Compound  Space group  Method  Mean Bader basin volume (Ag) [Å³]  Mean Bader basin volume (Sr) [Å³]  Mean Bader basin volume (Mg) [Å³]  Mean Bader basin volume (F) [Å³]
Ag2 F6 Mg1 Sr1  #14  r2SCAN  19.3  16.3  4.5  14.0